First-principles data

* MoAl12 in Im-3, no. 204: r²SCAN density of states within about 0.4 eV of the Fermi energy 0.306 states/eV per atom